* WO2Cl2 + Si → WO2Cl + SiCl reaction with all species adsorbed on W(110): harmonic transition-state theory on r2SCAN+rVV10//rev-vdW-DF2 (remark: the same calculation in rev-vdW-DF2 missed its lab check on barriers; a pose with a barely broken bond is lower) log10 of the forward rate constant in s⁻¹ (200 °C, per site at unit coverages) 5.5, log10 of the forward rate constant in s⁻¹ (300 °C, per site at unit coverages) 6.8, log10 of the forward rate constant in s⁻¹ (400 °C, per site at unit coverages) 7.7
* loss of one H atom from adsorbed Ti(NH2)Cl2 to the N/Ti-terminated TiN(100) surface, leaving Ti(NH)Cl2* and H*: harmonic transition-state theory on r2SCAN+rVV10//rev-vdW-DF2 (remark: the same calculation in rev-vdW-DF2 missed its lab check on barriers) log10 of the forward rate constant in s⁻¹ (200 °C) 3.8, log10 of the forward rate constant in s⁻¹ (300 °C) 5.3, log10 of the forward rate constant in s⁻¹ (400 °C) 6.4, log10 of the backward rate constant in s⁻¹ (300 °C, per site at unit coverages) 6.0
* decomposition of adsorbed Sc(C2H4)Cl2 to adsorbed ScCl2 and adsorbed C2H4 on Al/Sc-terminated Al3Sc(111): harmonic transition-state theory on r2SCAN+rVV10//rev-vdW-DF2 (remark: the same calculation in rev-vdW-DF2 missed its lab check on barriers) log10 of the forward rate constant in s⁻¹ (200 °C) 8.9, log10 of the forward rate constant in s⁻¹ (300 °C) 9.9, log10 of the forward rate constant in s⁻¹ (400 °C) 10.6, log10 of the backward rate constant in s⁻¹ (300 °C, per site at unit coverages) 8.6
* surface reaction MoF6_ads → MoF5_ads + F_ads on single-crystal Mo(110): harmonic transition-state theory on RPBE//rev-vdW-DF2 (remark: an adsorbed state has a lower form, perhaps behind a barrier; the saddle is mainly another motion than the bond's breaking) log10 of the forward rate constant in s⁻¹ (200 °C) 10.0, log10 of the forward rate constant in s⁻¹ (300 °C) 10.5, log10 of the forward rate constant in s⁻¹ (400 °C) 10.9
* the reaction cyclo[C(C(CH)(CH3))CHCHC(CH3)CHCH]* + O* → cyclo[C(C(C)(CH3))CHCHC(CH3)CHCH]* + OH* on Ru(0001): harmonic transition-state theory on r2SCAN+rVV10//rev-vdW-DF2 (remark: the same calculation in rev-vdW-DF2 missed its lab check on barriers) log10 of the forward rate constant in s⁻¹ (200 °C, per site at unit coverages) -2.8, log10 of the forward rate constant in s⁻¹ (300 °C, per site at unit coverages) 0.0, log10 of the forward rate constant in s⁻¹ (400 °C, per site at unit coverages) 2.0, log10 of the backward rate constant in s⁻¹ (300 °C, per site at unit coverages) 4.3
* the reaction CH2CO* → CHCO* + H* on Ir(111): harmonic transition-state theory on rev-vdW-DF2 (remark: this method missed its lab check on barriers) log10 of the forward rate constant in s⁻¹ (200 °C) 10.8, log10 of the forward rate constant in s⁻¹ (300 °C) 11.3, log10 of the forward rate constant in s⁻¹ (400 °C) 11.7, log10 of the backward rate constant in s⁻¹ (300 °C, per site at unit coverages) 7.5, log10 of the reaction probability per collision from the gas (300 °C) 0.0
* Rh(CH2CHCH2)2 + O → Rh(CH2CHCH2) + CH2CHCH2O reaction with all species adsorbed on Rh(111): harmonic transition-state theory on r2SCAN+rVV10//rev-vdW-DF2 (remark: the same calculation in rev-vdW-DF2 missed its lab check on barriers; only an estimate, as no saddle converged; the slab's lower magnetic state isn't used) log10 of the forward rate constant in s⁻¹ (200 °C, per site at unit coverages) -2.8, log10 of the forward rate constant in s⁻¹ (300 °C, per site at unit coverages) -0.1, log10 of the forward rate constant in s⁻¹ (400 °C, per site at unit coverages) 1.9, log10 of the backward rate constant in s⁻¹ (300 °C, per site at unit coverages) 5.5
* the reaction CuCl* + Zn* → ZnCl* + Cu* on Cu(111): harmonic transition-state theory on rev-vdW-DF2 (remark: this method missed its lab check on barriers; the saddle is only one stage's, and another may be higher; a lower minimum lies just before the saddle; DFT didn't follow the whole path) log10 of the forward rate constant in s⁻¹ (200 °C, per site at unit coverages) 13.0, log10 of the forward rate constant in s⁻¹ (300 °C, per site at unit coverages) 13.0, log10 of the forward rate constant in s⁻¹ (400 °C, per site at unit coverages) 12.9